First-principles data

Q: What does HSE06 on r2SCAN geometries give for an O atom (bonded to 4 In at 2.09 to 2.31 Å) in amorphous In-Zn oxide (In:Zn = 2:1) (defect-free, quenched sample 1) (remark: such values missed their lab check; a learned potential made the glass; the sign means little, as η is near 1)?
A: The electric quadrupole coupling constant C_Q of the O-17 nucleus is 2.98 MHz.

Task: estimate the LAK on r2SCAN geometries result for an O atom (bonded to 1 In and 3 Zn at 1.91 to 2.08 Å) in In-Zn-O in the amorphous phase (In:Zn at. ratio 1:3) (defect-free, quenched sample 3) (remark: such values missed their lab check; a learned potential made the glass; the sign means little, as η is near 1).
Answer: electric quadrupole coupling constant C_Q of the O-17 nucleus -1.56 MHz

Q: What does HSE06 on r2SCAN geometries give for an O atom (bonded to 1 Ga and 2 Zn; 1.73 Å from the defect) at interstitial H (charge +1; as a hydroxyl; nearest metals Ga at 2.4 Å, Ga at 2.6 Å, Zn at 2.6 Å, Zn at 2.6 Å and Zn at 2.6 Å) in Ga-Zn-O in the amorphous phase (Ga:Zn at. ratio 1:1) (remark: such values missed their lab check; a learned potential made the glass; includes a lasting rearrangement of the glass)?
A: The electric quadrupole coupling constant C_Q of the O-17 nucleus is 4.08 MHz.

Q: What does r²SCAN give for an O atom (bonded to 2 In and 2 Zn at 2.00 to 2.19 Å) in amorphous mixed oxide of indium, gallium and zinc in the atomic proportions 4:2:3 (defect-free, quenched sample 5) (remark: such values missed their lab check; a learned potential made the glass)?
A: The electric quadrupole coupling constant C_Q of the O-17 nucleus is 2.49 MHz and the electric field gradient asymmetry parameter is 0.54.

Task: estimate the LAK on r2SCAN geometries result for an O atom (bonded to 2 Ga and 1 Zn; 2.93 Å from the defect) at interstitial H (charge -1; as H on metal; nearest metals Ga at 1.5 Å, Ga at 2.7 Å, In at 2.8 Å, Ga at 3.0 Å and Ga at 3.0 Å) in amorphous mixed oxide of indium, gallium and zinc in the atomic proportions 1:2:1 (remark: such values missed their lab check; a learned potential made the glass; usually not the lowest form at this charge; includes a lasting rearrangement of the glass).
Answer: electric quadrupole coupling constant C_Q of the O-17 nucleus 4.78 MHz

Q: What does HSE06 on r2SCAN geometries give for an O atom (bonded to 1 In, 1 Ga and 1 Zn at 1.79 to 2.08 Å) in amorphous In-Ga-Zn oxide (In:Ga:Zn = 2:2:1) (defect-free, quenched sample 1) (remark: such values missed their lab check; a learned potential made the glass)?
A: The electric quadrupole coupling constant C_Q of the O-17 nucleus is 5.45 MHz.

Q: What does r²SCAN give for an O atom (bonded to 2 In and 1 Ga; 3.87 Å from the defect) at an O vacancy (charge +2; the missing O was bonded to 1 In and 2 Ga; nearest metals In at 1.9 Å, Ga at 2.0 Å, Ga at 2.1 Å, In at 3.3 Å and In at 3.4 Å) in amorphous In-Ga oxide (In:Ga = 1:2) (remark: such values missed their lab check; a learned potential made the glass; includes a lasting rearrangement of the glass)?
A: The electric quadrupole coupling constant C_Q of the O-17 nucleus is 5.07 MHz and the electric field gradient asymmetry parameter is 0.69.

Task: estimate the r²SCAN result for an O atom (bonded to 4 In; 3.61 Å from the defect) at interstitial H (charge +1; as a hydroxyl; nearest metals In at 2.6 Å, In at 2.7 Å, In at 2.7 Å, In at 3.0 Å and Ga at 3.0 Å) in amorphous In-Ga oxide (In:Ga = 1:1) (remark: such values missed their lab check; a learned potential made the glass; includes a lasting rearrangement of the glass).
Answer: electric quadrupole coupling constant C_Q of the O-17 nucleus 2.67 MHz and electric field gradient asymmetry parameter 0.69

Q: What does HSE06 on r2SCAN geometries give for an O atom (bonded to 2 In and 1 Ga at 1.82 to 2.29 Å) in reduced-density amorphous InGaZnO4 (ρ = 5.24 g cm⁻³) (defect-free, quenched sample 3) (remark: such values missed their lab check; a learned potential made the glass)?
A: The electric quadrupole coupling constant C_Q of the O-17 nucleus is 4.54 MHz.

Task: estimate the LAK on r2SCAN geometries result for an O atom (of a hydroxyl; neighbours In at 2.15 Å (which has 6 O), In at 2.19 Å (5 O), Zn at 2.42 Å (5 O); H at 0.985 Å; 0.98 Å from the defect) at interstitial H (charge +1; as a hydroxyl; nearest metals In at 2.4 Å, In at 2.6 Å, Ga at 2.6 Å, Ga at 2.6 Å and Zn at 2.7 Å) in amorphous In-Ga-Zn oxide (In:Ga:Zn = 3:2:1) (remark: such values missed their lab check; a learned potential made the glass).
Answer: electric quadrupole coupling constant C_Q of the O-17 nucleus -5.29 MHz and electric field gradient asymmetry parameter 0.62

Task: estimate the HSE06 on r2SCAN geometries result for an O atom (bonded to 3 Ga and 1 Zn; 2.81 Å from the defect) at an O vacancy holding one H (charge +1; as H on metal; the missing O was bonded to 2 Ga and 1 Zn; nearest metals Ga at 1.8 Å, Zn at 1.9 Å, Zn at 2.5 Å, Ga at 3.2 Å and Zn at 3.6 Å) in Ga-Zn-O in the amorphous phase (Ga:Zn at. ratio 1:2) (remark: such values missed their lab check; a learned potential made the glass; includes a lasting rearrangement of the glass).
Answer: electric quadrupole coupling constant C_Q of the O-17 nucleus 1.85 MHz

Q: What does r²SCAN give for an O atom (bonded to 1 Ga and 3 Zn; 3.88 Å from the defect) at interstitial H (charge +1; as a hydroxyl; nearest metals Zn at 2.3 Å, Ga at 2.5 Å, Zn at 2.5 Å, In at 2.6 Å and Zn at 2.9 Å) in amorphous mixed oxide of indium, gallium and zinc in the atomic proportions 1:1:4 (remark: such values missed their lab check; a learned potential made the glass; includes a lasting rearrangement of the glass)?
A: The electric quadrupole coupling constant C_Q of the O-17 nucleus is -3.02 MHz and the electric field gradient asymmetry parameter is 0.64.

Task: estimate the HSE06 on r2SCAN geometries result for an O atom (bonded to 2 In and 2 Zn; 2.68 Å from the defect) at an O vacancy holding two H (charge 0; as two H on metals; the missing O was bonded to 2 In and 1 Ga; nearest metals Ga at 1.8 Å, In at 2.1 Å, Zn at 3.0 Å, In at 3.2 Å and Zn at 3.4 Å) in amorphous In-Ga-Zn oxide (In:Ga:Zn = 5:1:6) (remark: such values missed their lab check; a learned potential made the glass; includes a lasting rearrangement of the glass).
Answer: electric quadrupole coupling constant C_Q of the O-17 nucleus -2.57 MHz

Task: estimate the r²SCAN result for an O atom (bonded to 4 In at 2.16 to 2.34 Å) in In-Ga-O in the amorphous phase (In:Ga at. ratio 3:1) (defect-free, quenched sample 4) (remark: such values missed their lab check; a learned potential made the glass; the sign means little, as η is near 1).
Answer: electric quadrupole coupling constant C_Q of the O-17 nucleus 1.58 MHz and electric field gradient asymmetry parameter 0.97

Task: estimate the HSE06 on r2SCAN geometries result for an O atom (bonded to 2 In and 1 Ga; 3.35 Å from the defect) at an O vacancy (charge 0; the missing O was bonded to 1 In and 3 Zn; nearest metals In at 1.7 Å, Zn at 2.0 Å, Zn at 2.3 Å, Zn at 2.5 Å and Zn at 3.4 Å) in amorphous In-Ga-Zn oxide (In:Ga:Zn = 3:1:2) (remark: such values missed their lab check; a learned potential made the glass; it may ionize in a larger cell).
Answer: electric quadrupole coupling constant C_Q of the O-17 nucleus 5.24 MHz

Q: What does r2SCAN with semicore states give for an O atom (bonded to 4 In at 2.13 to 2.35 Å) (the higher in coupling of 2 such) in In2O3 in the amorphous phase (defect-free, quenched sample 1) (remark: such values missed their lab check; a learned potential made the glass; the sign means little, as η is near 1)?
A: The electric quadrupole coupling constant C_Q of the O-17 nucleus is 2.91 MHz.